Q: What does HSE06 give for orthorhombic RhPdAg<sub>4</sub> (Pmmm, no. 47)?
A: The atomic volume is 16.5 Å³ per atom.

Q: What does PBEsol give for tetragonal RuPt<sub>2</sub>Li (P4/mmm, no. 123)?
A: The ΔE<sub>f</sub> is -0.18 eV atom⁻¹.

Task: estimate the rev-vdW-DF2 result for orthorhombic Ga<sub>2</sub>AlBP<sub>4</sub> (Amm2, no. 38).
Answer: atomic volume 18.4 Å³ per atom

Q: What does GFN1-xTB (tight binding) give for orthorhombic In<sub>3</sub>BAs<sub>4</sub> (Pmm2, no. 25)?
A: The wavenumber of the lowest-lying optical phonon at the Brillouin zone centre (negative if imaginary) is -62.19 1/cm.

Task: estimate the rVV10 result for ZrSSe (P3m1).
Answer: ΔE<sub>f</sub> -1.51 eV atom⁻¹

Q: What does r²SCAN give for tetragonal Ta<sub>3</sub>WMo<sub>2</sub> (P4/mmm, no. 123)?
A: The average DOS within approximately ±0.2 eV of the Fermi level is 0.716 states/eV per atom.

Task: estimate the MACE-MPA-0 (machine-learned potential) result for YAlN2 (P3m1).
Answer: bulk modulus K 125 GPa

Q: What does LDA give for orthorhombic AlAsO<sub>4</sub> (Cmmm, no. 65) (remark: without LO-TO splitting)?
A: The highest-frequency Γ mode without LO–TO splitting is 828 1/cm.

Task: estimate the LAK result for Cs2TeCl4I2 (I4/m).
Answer: effective mass of electrons 0.40 m_e

Task: estimate the PBEsol result for NaFe2IO6 (R3).
Answer: magnetization M 0.00 μ_B/atom

Q: What does PET-OMAD-S+D3(BJ) (machine-learned potential) give for Li2Nb2Se3S (P3m1) (-1.5% uniaxial strain along [11-20])?
A: The atomic volume is 16.0 Å³ per atom.

Task: estimate the rVV10 result for Ga7AlSe8 (P3m1).
Answer: effective mass of electrons 0.08 m_e

Task: estimate the optB88-vdW result for RaBaSe2 (R-3m) (on the lattice of RaSrSe2).
Answer: theoretical direct band gap 2.045 eV

Task: estimate the PBEsol result for L21 MnRh<sub>2</sub>Ti (remark: without LO-TO splitting).
Answer: highest-frequency Γ mode without LO–TO splitting 240 1/cm

Task: estimate the GAM result for tetragonal Hf<sub>2</sub>CN (P4/nmm, no. 129).
Answer: atomic volume 12.1 Å³ per atom

Q: What does DD-RSH-CAM give for Ga2AlAs3 (I-4m2) (+2% biaxial strain in the (001) plane, other dimensions held)?
A: The theoretical direct band gap is 1.258 eV.

Task: estimate the BEEF-vdW result for cubic TiCo<sub>3</sub>B (Pm-3m, no. 221) (remark: doubtful: the average over energy may be far from the value at the Fermi level itself, and can even change the other way).
Answer: average DOS within approximately ±0.2 eV of the Fermi level 0.326 states/eV per atom

Q: What does HSE06 give for CrB-type ZrSi (+2.4% [010] uniaxial strain, lateral dimensions fixed)?
A: The theoretical E<sub>gap</sub> is 0.00 eV.
Measurements on unstrained ZrSi (phase not stated) find a band gap of 0 eV (metallic, no gap).

Q: What does MACE-MPA-0+D3(BJ) (machine-learned potential) give for Cu3AgCl4 (I-42m) (+1.6% biaxial strain in the (001) plane, other dimensions held)?
A: The wavenumber of the lowest-lying optical phonon at the Brillouin zone centre (negative if imaginary) is 28.71 1/cm.

Task: estimate the DD-r2SCANH+SOC result for KCuS (Cmcm).
Answer: theoretical direct band gap 2.021 eV

Task: estimate the DD-RSH-CAM result for rhombohedral TiNBr (R-3m, no. 166) (under uniaxial strain of -2% in the [11-20] direction).
Answer: theoretical E<sub>gap</sub> 1.76 eV

Q: What does SOGGA11 give for orthorhombic Pd<sub>6</sub>In<sub>3</sub>Ti<sub>2</sub>Ga (Cmmm, no. 65)?
A: The atomic volume is 17.2 Å³ per atom.

Q: What does PBEsol give for tetragonal Zr<sub>2</sub>NbAu (P4/mmm, no. 123)?
A: The average DOS within approximately ±0.2 eV of the Fermi level is 1.007 states/eV per atom, the mean Fermi velocity ⟨v<sub>F</sub>⟩ is 3.689 10⁵ m/s, the G<sub>H</sub> is 40.65 GPa, the E<sub>VRH</sub> is 111.2 GPa, the single-crystal elastic constant C11 is 175.2 GPa and the single-crystal elastic constant C12 is 140.1 GPa.

Q: What does PET-OMAD-S (machine-learned potential) give for rhombohedral CaZrP<sub>2</sub> (R-3m, no. 166)?
A: The G<sub>H</sub> is 52.61 GPa, the E<sub>VRH</sub> is 130.3 GPa, the single-crystal elastic constant C11 is 152.6 GPa, the single-crystal elastic constant C12 is 41.25 GPa, the single-crystal elastic constant C13 is 56.98 GPa and the single-crystal elastic constant C33 is 131.8 GPa.